1. orthorhombic Zn₃Cu₂ in No. 43, (100) facet, 8.7 Å thick layer: PET-OMat-S (machine-learned potential) surface energy 0.84 J/m²